Relaxed structures from a DFT study of Ge on C's site next to interstitial C in C (Fd-3m)

They can include metastable forms, forms that only their symmetry keeps from distorting, and reference structures, such as a clean host or a free molecule. Many lattices were held, and may come from another functional. Learned potentials proposed many of the starting structures, and made any amorphous part.

A supercell with the defect (96 C and 1 Ge atoms, charge -1, net moment 1 μB), relaxed in r2SCAN:
97
Lattice="-7.1196 3.5598 3.5598 -7.1196 -5.3397 1.7799 0 1.7799 8.8994" pbc="T T T"
C -4.017 -2.236 1.312
C -2.276 -0.542 1.347
C -4.88 -3.107 2.196
C -3.144 -1.375 2.23
C -1.365 0.274 2.25
C -4.847 0.482 2.211
C -7.634 -4.498 3.02
C -5.654 -2.074 2.974
C -7.541 -0.374 3.131
C -3.971 -0.42 3.112
C -5.752 1.334 3.104
C -2.198 1.344 3.096
Ge -6.854 -3.084 3.831
C -10.189 -3.074 3.976
C -4.863 -1.301 3.988
C -6.659 0.469 4.011
C -3.088 0.456 3.989
C -8.467 2.176 3.993
C -4.858 2.2 4.001
C -8.516 -1.176 4.106
C -11.11 -2.216 4.891
C -9.382 -0.354 4.947
C -5.783 -0.44 4.894
C -2.214 -0.448 4.877
C -7.56 1.33 4.907
C -3.985 1.318 4.885
C -5.738 3.043 4.892
C -7.706 -2.065 5.033
C -13.757 -1.53 5.744
C -8.486 -3.083 5.819
C -10.249 -1.317 5.802
C -6.697 -1.299 5.823
C -3.123 -1.326 5.776
C -4.895 0.438 5.782
C -1.334 0.424 5.755
C -8.468 0.474 5.824
C -6.665 2.195 5.797
C -3.122 2.204 5.791
C -2.226 1.275 6.628
C -7.563 -3.997 6.671
C -9.374 -2.227 6.704
C -5.796 -2.226 6.68
C -4.018 -0.454 6.667
C -11.132 -0.446 6.689
C -7.568 -0.421 6.713
C -9.349 1.332 6.701
C -5.784 1.318 6.678
C -7.561 3.062 6.704
C -3.131 0.419 7.547
C -6.681 -3.113 7.572
C -11.998 -1.368 7.579
C -8.466 -1.337 7.588
C -4.929 -1.325 7.571
C -10.238 0.433 7.585
C -6.691 0.453 7.585
C -8.453 2.213 7.578
C -4.905 2.21 7.563
C -6.663 3.992 7.576
C -4.045 1.283 8.442
C -7.565 1.359 8.446
C -11.114 -2.253 8.456
C -7.589 -2.237 8.473
C -12.827 -0.523 8.523
C -9.331 -0.454 8.483
C -5.819 -0.45 8.469
C -11.122 1.333 8.454
C -5.782 3.116 8.454
C -8.474 -3.222 9.279
C -4.921 0.436 9.335
C -8.447 0.502 9.327
C -3.176 2.129 9.326
C -6.661 2.245 9.323
C -10.218 -1.369 9.366
C -6.718 -1.326 9.387
C -11.998 0.427 9.36
C -9.42 -2.438 10.151
C -7.507 -0.239 10.223
C -9.351 1.369 10.225
C -5.734 1.42 10.2
C -7.551 3.103 10.203
C -3.966 3.134 10.214
C -5.806 -2.245 10.25
C -11.091 -0.44 10.263
C -8.493 -2.01 11.078
C -11.999 -1.328 11.121
C -10.266 0.518 11.143
C -6.58 0.596 11.068
C -8.451 2.242 11.113
C -6.662 3.96 11.086
C -8.265 -0.732 11.336
C -12.898 -0.449 12.008
C -11.16 1.37 12.012
C -9.353 3.101 11.999
C -7.546 4.788 11.952
C -9.367 -0.217 12.081
C -12.027 0.45 12.904
C -10.261 2.253 12.901

A supercell with the defect (96 C and 1 Ge atoms, charge -1, net moment 1 μB), relaxed in HSE06:
97
Lattice="-7.1196 3.5598 3.5598 -7.1196 -5.3397 1.7799 0 1.7799 8.8994" pbc="T T T"
C -4.018 -2.235 1.311
C -2.277 -0.541 1.346
C -4.879 -3.108 2.196
C -3.144 -1.376 2.23
C -4.847 0.482 2.212
C -1.368 0.275 2.251
C -7.633 -4.498 3.02
C -5.653 -2.072 2.972
C -7.542 -0.376 3.131
C -3.971 -0.421 3.112
C -5.752 1.334 3.104
C -2.198 1.343 3.096
Ge -6.855 -3.083 3.83
C -10.189 -3.073 3.976
C -4.862 -1.3 3.989
C -6.659 0.469 4.011
C -3.088 0.455 3.989
C -8.466 2.177 3.993
C -4.858 2.199 4
C -8.515 -1.176 4.104
C -11.111 -2.217 4.891
C -9.383 -0.354 4.947
C -5.783 -0.44 4.894
C -2.215 -0.449 4.877
C -7.56 1.33 4.907
C -3.985 1.318 4.885
C -5.738 3.043 4.892
C -7.707 -2.064 5.034
C -13.755 -1.53 5.741
C -8.487 -3.084 5.82
C -10.248 -1.317 5.802
C -6.696 -1.298 5.824
C -3.123 -1.326 5.776
C -4.894 0.438 5.782
C -1.333 0.423 5.755
C -8.467 0.474 5.823
C -6.665 2.195 5.796
C -3.121 2.203 5.791
C -2.226 1.275 6.628
C -7.563 -3.997 6.671
C -9.374 -2.227 6.704
C -5.796 -2.226 6.68
C -4.019 -0.454 6.667
C -11.132 -0.446 6.689
C -7.569 -0.42 6.713
C -9.35 1.333 6.701
C -5.784 1.318 6.678
C -7.561 3.062 6.705
C -3.13 0.419 7.548
C -6.68 -3.113 7.572
C -11.997 -1.369 7.578
C -8.465 -1.337 7.587
C -4.929 -1.324 7.571
C -10.238 0.433 7.585
C -6.69 0.453 7.585
C -8.453 2.213 7.578
C -4.905 2.211 7.563
C -6.663 3.991 7.576
C -4.045 1.283 8.441
C -7.565 1.359 8.446
C -11.114 -2.253 8.457
C -7.589 -2.237 8.473
C -12.826 -0.524 8.524
C -9.332 -0.453 8.483
C -5.819 -0.45 8.469
C -11.122 1.333 8.454
C -5.782 3.116 8.454
C -8.473 -3.222 9.279
C -4.921 0.436 9.335
C -8.447 0.502 9.326
C -3.176 2.13 9.326
C -6.661 2.245 9.323
C -10.219 -1.369 9.365
C -6.717 -1.325 9.386
C -11.997 0.427 9.361
C -9.423 -2.438 10.149
C -7.505 -0.239 10.22
C -9.351 1.368 10.225
C -5.734 1.42 10.2
C -7.551 3.103 10.204
C -3.966 3.134 10.214
C -5.806 -2.245 10.25
C -11.091 -0.44 10.263
C -8.493 -2.01 11.078
C -11.999 -1.328 11.121
C -10.266 0.518 11.142
C -6.581 0.596 11.069
C -8.451 2.241 11.114
C -6.662 3.96 11.085
C -8.264 -0.73 11.337
C -12.898 -0.449 12.008
C -11.16 1.37 12.013
C -9.352 3.101 11.999
C -7.546 4.789 11.952
C -9.369 -0.217 12.082
C -12.026 0.45 12.904
C -10.26 2.253 12.901

A supercell with the defect (96 C and 1 Ge atoms, charge -1, net moment 1 μB), relaxed in PBEsol:
97
Lattice="-7.1196 3.5598 3.5598 -7.1196 -5.3397 1.7799 0 1.7799 8.8994" pbc="T T T"
C -4.018 -2.235 1.312
C -2.277 -0.54 1.346
C -4.88 -3.109 2.196
C -3.145 -1.376 2.231
C -4.846 0.482 2.212
C -1.367 0.278 2.251
C -7.631 -4.5 3.014
C -5.651 -2.071 2.972
C -7.542 -0.377 3.131
C -3.971 -0.42 3.112
C -5.752 1.334 3.104
C -2.197 1.346 3.095
Ge -6.851 -3.086 3.834
C -10.19 -3.073 3.976
C -4.862 -1.3 3.99
C -6.658 0.469 4.012
C -3.087 0.456 3.989
C -8.466 2.178 3.993
C -4.856 2.199 4
C -8.514 -1.176 4.104
C -11.11 -2.217 4.891
C -9.384 -0.353 4.948
C -5.782 -0.44 4.895
C -2.215 -0.449 4.877
C -7.56 1.331 4.907
C -3.984 1.317 4.885
C -5.736 3.042 4.892
C -7.708 -2.062 5.035
C -13.75 -1.532 5.738
C -8.487 -3.084 5.82
C -10.249 -1.317 5.802
C -6.696 -1.298 5.824
C -3.123 -1.326 5.776
C -4.894 0.438 5.782
C -1.333 0.423 5.755
C -8.467 0.475 5.824
C -6.664 2.196 5.796
C -3.122 2.203 5.791
C -2.226 1.274 6.627
C -7.563 -3.997 6.671
C -9.374 -2.226 6.705
C -5.796 -2.226 6.68
C -4.019 -0.454 6.667
C -11.132 -0.446 6.689
C -7.569 -0.42 6.713
C -9.35 1.333 6.702
C -5.784 1.318 6.678
C -7.56 3.063 6.704
C -3.13 0.419 7.548
C -6.681 -3.113 7.572
C -11.997 -1.369 7.578
C -8.466 -1.337 7.587
C -4.931 -1.323 7.571
C -10.238 0.433 7.585
C -6.691 0.453 7.585
C -8.454 2.213 7.578
C -4.905 2.21 7.563
C -6.663 3.992 7.576
C -4.046 1.282 8.441
C -7.564 1.359 8.447
C -11.114 -2.253 8.457
C -7.589 -2.237 8.474
C -12.823 -0.527 8.526
C -9.332 -0.453 8.484
C -5.82 -0.45 8.47
C -11.123 1.333 8.454
C -5.781 3.116 8.455
C -8.473 -3.222 9.279
C -4.922 0.435 9.336
C -8.448 0.5 9.327
C -3.177 2.13 9.328
C -6.661 2.244 9.323
C -10.22 -1.368 9.365
C -6.719 -1.327 9.388
C -11.998 0.428 9.361
C -9.427 -2.437 10.147
C -7.502 -0.242 10.222
C -9.351 1.368 10.225
C -5.733 1.421 10.2
C -7.551 3.102 10.203
C -3.965 3.135 10.214
C -5.805 -2.246 10.25
C -11.091 -0.439 10.262
C -8.493 -2.011 11.073
C -11.999 -1.328 11.121
C -10.269 0.52 11.141
C -6.58 0.596 11.071
C -8.451 2.241 11.113
C -6.661 3.959 11.084
C -8.271 -0.728 11.337
C -12.898 -0.449 12.007
C -11.162 1.371 12.012
C -9.352 3.101 11.999
C -7.546 4.788 11.951
C -9.375 -0.216 12.083
C -12.026 0.45 12.903
C -10.261 2.253 12.9

A supercell with the defect (96 C and 1 Ge atoms, charge -1, net moment 1 μB), relaxed in RPBE:
97
Lattice="-7.1196 3.5598 3.5598 -7.1196 -5.3397 1.7799 0 1.7799 8.8994" pbc="T T T"
C -4.018 -2.235 1.311
C -2.277 -0.541 1.346
C -4.88 -3.109 2.196
C -3.145 -1.376 2.231
C -4.846 0.483 2.212
C -1.368 0.276 2.252
C -7.633 -4.501 3.017
C -5.65 -2.071 2.972
C -7.542 -0.377 3.131
C -3.971 -0.42 3.112
C -5.752 1.334 3.104
C -2.197 1.345 3.095
Ge -6.852 -3.085 3.834
C -10.189 -3.074 3.976
C -4.862 -1.3 3.99
C -6.658 0.469 4.012
C -3.087 0.456 3.989
C -8.466 2.178 3.993
C -4.857 2.199 4
C -8.514 -1.176 4.105
C -11.11 -2.217 4.891
C -9.384 -0.353 4.948
C -5.783 -0.44 4.895
C -2.215 -0.449 4.877
C -7.56 1.331 4.907
C -3.984 1.318 4.885
C -5.736 3.043 4.892
C -7.708 -2.062 5.036
C -13.752 -1.531 5.739
C -8.487 -3.084 5.82
C -10.249 -1.317 5.802
C -6.696 -1.298 5.824
C -3.123 -1.326 5.776
C -4.894 0.438 5.782
C -1.333 0.423 5.755
C -8.467 0.475 5.824
C -6.664 2.196 5.797
C -3.122 2.203 5.791
C -2.226 1.274 6.627
C -7.563 -3.997 6.671
C -9.374 -2.226 6.705
C -5.796 -2.226 6.68
C -4.019 -0.455 6.667
C -11.133 -0.446 6.689
C -7.569 -0.42 6.714
C -9.35 1.333 6.701
C -5.784 1.318 6.678
C -7.56 3.063 6.705
C -3.13 0.419 7.547
C -6.681 -3.113 7.572
C -11.998 -1.369 7.578
C -8.466 -1.337 7.587
C -4.93 -1.324 7.57
C -10.238 0.433 7.585
C -6.69 0.453 7.585
C -8.454 2.213 7.578
C -4.905 2.211 7.563
C -6.663 3.992 7.576
C -4.046 1.282 8.441
C -7.564 1.359 8.447
C -11.114 -2.253 8.457
C -7.589 -2.237 8.473
C -12.824 -0.526 8.525
C -9.332 -0.453 8.483
C -5.819 -0.45 8.469
C -11.123 1.333 8.454
C -5.781 3.116 8.454
C -8.473 -3.221 9.278
C -4.921 0.435 9.335
C -8.448 0.501 9.326
C -3.177 2.13 9.327
C -6.661 2.245 9.323
C -10.22 -1.367 9.365
C -6.718 -1.327 9.387
C -11.998 0.428 9.361
C -9.426 -2.436 10.146
C -7.503 -0.241 10.22
C -9.351 1.368 10.225
C -5.733 1.421 10.2
C -7.551 3.102 10.203
C -3.965 3.135 10.214
C -5.806 -2.245 10.25
C -11.091 -0.439 10.262
C -8.494 -2.011 11.074
C -11.998 -1.328 11.121
C -10.268 0.518 11.141
C -6.58 0.596 11.07
C -8.451 2.241 11.113
C -6.661 3.959 11.084
C -8.266 -0.728 11.339
C -12.898 -0.449 12.007
C -11.161 1.37 12.012
C -9.352 3.101 11.999
C -7.546 4.788 11.951
C -9.373 -0.217 12.083
C -12.026 0.45 12.904
C -10.261 2.253 12.9
